DFT results

## fluorinated wurtzite ZnO(10-10) (F coverage 11.9 nm⁻²), F atom (in FXe; bonded to Xe) of reacted XeF2 (split into FXe (on O) and F (on Zn)), areal coverage of 0.75 per square nanometer
HSE06 ΔSCF on r²SCAN+rVV10 geometries results
remark: its lab check passed, but had no case like this; the surface is metastable, as it has a lower form; other products may be lower; less sure, as electrons probably drifted into a level that the hole pulls down
EB(F 1s) (adsorbate-free surface E_vac = 0, calibrated to one experimental line): 690.12 eV

## the aqueous oxidation of the Si-Si bond of SiH(OH)2-SiH3 (a cluster model of silicon) by peracetic acid with HF, 3 further explicit waters, etchant at 1 mol/L, its parts already together, multistep oxidation
r²SCAN-D4/SMD//B3LYP-D4 results
remark: this method missed its lab check; the change with temperature is unreliable
log10 of the Eyring rate constant per bond (s⁻¹) at 80 °C and 1 M preassociated etchant: 3.6

## periclase (MgO), Mg vacancy (V_Mg), spin magnetic moments of 1 and 0 μB in charge states -1 and -2, respectively
DD-r²SCAN results
remark: such barriers missed their lab check, and real ones can be far lower
Marcus hole-capture barrier, q = -2: 0.07 eV

## substitutional Mo at the Ti site 4.6 Å below the Si/Ti-terminated C54-TiSi2(131) surface, axis convention a < b < c
BEEF-vdW on rescaled rev-vdW-DF2 geometries results
remark: the same calculation in rev-vdW-DF2 missed its lab check on pure metals
E_sub (Mo replacing Ti, solid Mo and Ti as references): 0.13 eV

## bare Al(111) surface, C atom (in CH3; bonded to 3 H, and to Al of the surface) of the adsorbed product of the step AlMe3 → AlMe2* + Me*, areal coverage of 0.91 per square nanometer
RPBE ΔSCF on r²SCAN+rVV10 geometries results
remark: its lab check passed, but had no case like this; the product may have lower forms
C 1s binding energy (referenced to the Fermi level, calibrated to one measured line): 283.15 eV

## glassy Zr2Al2O7, one Ne atom, at one cell's bottleneck, in a ring of 2 Al, 3 Zr and 5 O atoms, centred 1.5 Å from the nearest atom of the undisturbed glass, closest contact Ne to O 2.22 Å, at the transition state
r²SCAN+rVV10 results
remark: a learned potential made the glass; bonds of the glass change
highest harmonic frequency of the guest (host atoms fixed): 420 cm⁻¹
2nd highest harmonic eigenfrequency of the guest with the glass immobilised: 270 cm⁻¹

## protonolysis reaction Rh(CH2CHCH2)3(g) + PH3(g) → Rh(CH2CHCH2)2(PH2)(g) + CH3CHCH2(g)
transition-state theory with Eckart tunneling on r²SCAN-D4//ωB97X-D3(BJ) results
remark: the same calculation in ωB97M-V missed its lab check on rates
log₁₀ of the rate coefficient in cm³ molecule⁻¹ s⁻¹ at 100 °C in the high-pressure limit: -16.2
log₁₀ of the rate coefficient in cm³ molecule⁻¹ s⁻¹ at 200 °C in the high-pressure limit: -15.9
log₁₀ of the rate coefficient in cm³ molecule⁻¹ s⁻¹ at 300 °C in the high-pressure limit: -15.5
log₁₀ of the rate coefficient in cm³ molecule⁻¹ s⁻¹ at 400 °C in the high-pressure limit: -15.3

## reaction intermediate for cleavage of the Ti–O bond in Ti(OH)3-OTi(OH)3 (TiO2 cluster model) by HBr in aqueous solution, 3 further explicit waters, etchant at 1 mol/L, its parts already together, a path on which the metal first binds the new group; at this point: with the bond whole and a new group other than water on the metal
ωB97M-V/SMD//B3LYP-D4 results
Wiberg index of the scissile Ti–O bond to the leaving group: 0.49

## zinc-blende ZnS(110), with one H2S for each top Zn, a third of them split into SH and H, band of the bend of SH bonded to Hf and Zn (the 4th highest in wavenumber of 4 such; one mode per cell) at the reacting site after the step S-H* + HfCl4 → S-HfCl3* + HCl, 1.2 nm² cell
PBEsol results
remark: not checked against measurements; the product may have lower forms; less sure, as it couples to atoms that were held; rough, from few k-points
sum of the two in-plane components of the infrared intensity per cell: 9.6 km/mol

## alpha-Al2O3 in R-3c, La on Al's site next to interstitial Cu, charge 0, spin 1/2, about C1 symmetry, nucleus: La with 9 O at 2.15 to 2.95 Å, part of the defect, 2.78 Å from the atom with the most spin
HSE06 results
remark: hardly checked against measurements for such a metal; this charge is never the stable one; the isotropic part lacks core polarization
principal ¹³⁹La hyperfine coupling of smallest magnitude: 108 MHz
intermediate-magnitude principal value of the ¹³⁹La hyperfine tensor: 113 MHz
largest-magnitude principal value of the ¹³⁹La hyperfine tensor: 169 MHz

## the reaction Ru(acac)3* → Ru(acac)2* + acac* on Ru(0001) precovered with 15.7 Zn per nm², 1.59 nm² cell, acac: acetylacetonate
harmonic transition-state theory on RPBE//rev-vdW-DF2 results
remark: DFT didn't follow the whole path; may be too fast, as any rise to the separated fragments isn't counted; the reactant is unbound in this method, so this means little
lg(k_fwd/s⁻¹) at 200 °C: -15.9
lg(k_fwd/s⁻¹) at 300 °C: -11.1
lg(k_fwd/s⁻¹) at 400 °C: -7.8

## (110) surface of MgF2, top Mg atom (originally bonded to 5 F) carrying 2 OiPr (the surface has 2 F fewer), 1.58 nm^2 surface supercell
r²SCAN+rVV10 results
remark: a state may be metastable
net Bader charge on the Mg atom: 1.78 e
overall QTAIM (Bader) charge of the ligands: -1.68 e
displacement of the Mg atom away from the surface: 0.09 Å
shortest Mg–surface bond length: 1.94 Å
number of surface bonds retained by the Mg atom: 3

## amorphous In-Ga-Zn oxide (In:Ga:Zn = 3:2:1), O atom (neighbours Ga at 1.96 Å (which has 5 O), Zn at 1.97 Å (4 O), Zn at 2.04 Å (5 O), In at 2.32 Å (6 O)), defect-free, quenched sample 3, 1 eV broadening, energy scale calibrated to ZnO's measured peak
LAK with a full core hole on r²SCAN geometries results
remark: not checked against measurements; a learned potential made the glass
O K-edge XAS peak cross-section (1st of 3 peaks): 0.85 Mb
O K-edge absorption cross section at the 2nd of 3 peaks: 0.92 Mb
oxygen K-edge X-ray absorption cross section at peak 3 of 3: 0.39 Mb

## a-In-Zn-O (cation ratio In:Zn = 1:1), O atom (bonded to 3 In; to 4 In without the defect; 2.16 Å from the defect) at an O vacancy holding one H (charge +1; as H on metal; the missing O was bonded to 3 In; nearest metals In at 1.9 Å, In at 2.3 Å, In at 2.6 Å, Zn at 3.3 Å and Zn at 3.3 Å)
r2SCAN results
remark: such values missed their lab check; a learned potential made the glass; includes a lasting rearrangement of the glass
electric quadrupole coupling constant C_Q of the O-17 nucleus: 6.15 MHz
η (EFG): 0.62

## bixbyite In2O3 in Ia-3, Al on In's site next to Zr on In's site, charge +1, on the In site with 6 O at 2.18 Å and the In site with 6 O at 2.13 to 2.23 Å
r2SCAN results
remark: such values missed their lab check
initial-state ΔBE(O 1s) vs. defect-free crystal (single atom at r = 0.8 Å from defect center): 0.25 eV
initial-state ΔBE(O 1s) vs. defect-free crystal (single atom at r = 2.4 Å from defect center): 0.09 eV
initial-state O 1s ΔBE referenced to the defect-free host (1 atom, distance to defect center 2.5 Å, algebraic minimum over 2 nonequivalent sites at that distance): 0.41 eV
initial-state O 1s core-level binding energy shift relative to the pristine crystal for an atom 2.5 Å from the defect center (higher value of 2 inequivalent site types at that distance): 0.53 eV
initial-state ΔBE(O 1s) vs. defect-free crystal (single atom at r = 2.6 Å from defect center): 0.06 eV
initial-state ΔBE(O 1s) vs. defect-free crystal (single atom at r = 2.9 Å from defect center): 0.12 eV

## cubic ordered Mg0.125Zn0.875Se in F-43m, substitutional Ba impurity at the Mg site (Ba_Mg), ordered alloy
r2SCAN results
Q_Bader(Ba), q = 0: 1.40 e

## HfO2, recoiling Hf atom, monoclinic baddeleyite structure, axes a < b < c, β = 99°, bonded to 7 O, 192-atom cell at 0 K, kicked along [-0.66 0.46 -1], 10° from pointing at a bonded neighbour, on a line that passes 0.4 Å from the O atom 2.2 Å ahead, one trajectory after a recoil of 61.6 eV
r²SCAN molecular dynamics results
kinetic energy of the primary knock-on atom at 93.93 fs: 3.70 eV
kinetic energy of the primary knock-on atom at 138.92 fs: 0.40 eV
kinetic energy of the primary knock-on atom at 207.36 fs: 0.21 eV
kinetic energy of the primary knock-on atom at 309.34 fs: 0.17 eV
kinetic energy of the primary knock-on atom at 463.69 fs: 0.36 eV
kinetic energy of the primary knock-on atom at 694.69 fs: 0.06 eV

## wurtzite Al0.86Sc0.14N(0001) sandwiched between short-circuited W-terminated WN(0001) electrodes, 8 cation planes thick, ordered alloy with zigzag chains of the rarer cation, NiAs-type WN strained to fit the film, abrupt single-domain model, at the interface that the polarization points away from
r²SCAN+rVV10 results
remark: not checked against measurements
interfacial N–W contact density (N in the film, W in the electrode): 21.4 per nm²
shortest contact distance between film N and electrode W atoms: 2.12 Å
average contact length d_avg from nitrogen in the film to tungsten in the electrode: 2.34 Å
interfacial Al–W contact density (Al in the film, W in the electrode): 24.6 per nm²
shortest contact distance between film Al and electrode W atoms: 2.69 Å
average contact length d_avg from aluminum in the film to tungsten in the electrode: 3.04 Å

## a-In-Ga-O (cation ratio In:Ga = 2:1), O atom (bonded to 2 In and 1 Ga; 2.84 Å from the defect) at an O vacancy holding two H (charge +2; as one H on metal and a hydroxyl; the missing O was bonded to 1 In and 2 Ga; nearest metals Ga at 1.8 Å, Ga at 2.0 Å, In at 2.6 Å, In at 3.3 Å and In at 3.3 Å)
HSE06 on r²SCAN geometries results
remark: such values missed their lab check; a learned potential made the glass; includes a lasting rearrangement of the glass
electric quadrupole coupling constant C_Q of the O-17 nucleus: 3.56 MHz

## F-decorated O vacancy near the interface of amorphous Al2O3 on amorphous SiO2, 0.5 Å into the a-Al2O3 from interface 2
HSE06 results
remark: one site in one model
net spin moment, q = 0: 1 μB
minimum bond length at the F atom (F–Al bond), charge state 0: 1.736 Å
IAO partial charge on F (charge state 0): -0.49 e
Hirshfeld spin moment of the Al atom carrying the most spin, charge state 0: 0.28 μB

## MoSi2 in I4/mmm, free-standing 1.19 nm thick (101) film, 12 atomic layers, both faces Si-terminated and cut 0.99 Å above the next Mo layer, with 7.4 O atoms/nm² adsorbed in an ordered layer on the top face
r2SCAN results
remark: this method missed its lab check on elements' work functions
work function Φ averaged over both faces: 5.81 eV

## a-Ga-Zn-O (cation ratio Ga:Zn = 1:1), H atom (of a hydroxyl; nearest O at 0.971 and 2.16 Å; its O has Ga at 1.85 Å (which has 4 O), Zn at 1.97 Å (4 O)) at interstitial H (charge +1; as a hydroxyl; nearest metals Ga at 2.4 Å, Zn at 2.6 Å, Ga at 2.7 Å, Zn at 2.9 Å and Ga at 3.1 Å)
HSE06 on r²SCAN geometries results
remark: such values missed their lab check, which had only other elements; a learned potential made the glass
²H QCC (C_Q): 0.278 MHz
η (EFG): 0.06

## amorphous InGaZnO_x (In/Ga/Zn molar ratio 1/1/4), Zn atom (bonded to 4 O; to 5 O without the defect; 2.68 Å from the defect) at interstitial H (charge -1; as H on metal; nearest metals Zn at 1.6 Å, Zn at 1.8 Å, Zn at 2.7 Å, Zn at 3.0 Å and Ga at 3.1 Å)
r2SCAN results
remark: such values missed their lab check; a learned potential made the glass; usually not the lowest form at this charge
⁶⁷Zn quadrupole coupling C_Q (eQV_zz/h): -22.8 MHz
η (EFG): 0.34

## hydroxyl-covered hexagonal La2O3(0001) bearing 10.0 OH groups per square nanometer, Zr atom (in C6H18N3Zr; bonded to 3 N, and to 3 O of the surface) of the adsorbed product of the step O-H* + Zr(NMe2)4 → O-Zr(NMe2)3* + HNMe2, areal coverage of 0.83 per square nanometer
HSE06 ΔSCF on r²SCAN+rVV10 geometries results
remark: its lab check passed, but had no case like this; one of several forms of this termination; the surface is metastable, as it has a lower form; its calibration, in a metal, may not carry over; the product may have lower forms; a little less sure, as it converged slowly; less sure for a transition metal in a compound
EB(Zr 3d5/2) (adsorbate-free surface E_vac = 0, calibrated to one experimental line): 183.94 eV

## elementary step CH3N(CH2)CH2CH2N(CH3)CH3* + * → CH3N(CH3)CH2CH2NCH3* + CH2* on Al-terminated NiAl(100)
RPBE//rev-vdW-DF2 results
remark: the program warned about an electronic state
Ea from the adsorbed reactant: 0.97 eV

## wurtzite CdS (P63mc) with Cl on 1.39% of the S sites (2.8×10²⁰ cm⁻³), periodic array of neutral dopants, at the undoped r2SCAN+rVV10 lattice
r2SCAN results
remark: not checked against measurements
⟨Δa/a⟩ expected on full cell relaxation: 0.138 %
relative change in lattice parameter c on relaxing the cell: 0.190 %
lattice strain perpendicular to the c axis upon cell relaxation: 0.112 %
dopant-induced linear strain normalized to dopant density: 4.97 Å3
computed ΔEg from dopant-induced strain only: -0.012 eV

## zinc blende InSb, substitutional Nb impurity at the In site (Nb_In), best-case growth conditions for incorporation, μ_Nb = -0.46 eV and μ_In = -0.12 eV with the elemental standard states as zero
r²SCAN+rVV10 with HSE06 band edges results
remark: an unsure finite-size correction; a lower state may be missing; the defect may not keep this charge in a larger cell; not checked against measurements
E_form at the VBM (q = +2): 2.37 eV

## O vacancy near the a-Al2O3/c-In2O3(001) (bixbyite) interface, 0.1 Å into the a-Al2O3 from interface 1
HSE06 results
remark: one site in one model; a metastable level; includes a wider rearrangement of the stack; this method missed its lab check
charge-transition level (+1/0) above the valence band edge of bixbyite In2O3: 2.19 eV

## Zr(NMe2)4 adsorbed on bare GaN(10-10), coverage 0.55 × 10¹⁴ cm⁻², molecular state
rev-vdW-DF2//r²SCAN+rVV10 results
remark: not checked against measurements; partly dissociated, with a bond stretched by over 18%
energy of adsorption, negative when adsorption is favorable: -4.24 eV

## amorphous InGaZnO_x (In/Ga/Zn molar ratio 2/1/1), O atom (neighbours Ga at 1.84 Å (which has 4 O), In at 2.12 Å (4 O), In at 2.18 Å (5 O); 3.22 Å from the defect) at an O vacancy with one H 2.3 Å away (charge 0; as H on metal; the missing O was bonded to 4 In; the metals nearest to the vacant site are In at 1.9 Å, In at 2.3 Å, In at 2.6 Å, In at 2.8 Å and In at 3.5 Å)
r2SCAN results
remark: a learned potential made the glass; this form is never the stable one in HSE06
local s spin magnetization inside the PAW sphere: 0.007 electrons
p-projected spin density integrated over the atomic PAW sphere: 0.049 electrons

## Hf on Si's site near the interface of monoclinic HfO2(001) on amorphous SiO2, layer: amorphous SiO2, distance from interface 2: 1.6 Å, bonded atoms: 4 O
r2SCAN results
remark: one site in one model; includes a wider rearrangement of the stack; not converged with the cell's size; the same calculation in HSE06 missed its lab check
defect effective U parameter centered on charge state -1: 0.10 eV

## ScF3(100) at its fivefold site, ligand transfer F* + TiCl4 → Cl* + TiFCl3, which hands Cl to a top Sc atom (originally bonded to 5 F), 1.62 nm^2 surface supercell
rev-vdW-DF2//r²SCAN+rVV10 results
remark: not checked against measurements
adsorption energy before reaction (negative if bound): -1.23 eV
ΔE (separated reactants → separated products): -0.07 eV
energy of the adsorbed products relative to the separated reactants, before desorption: -0.63 eV
product desorption energy: 0.56 eV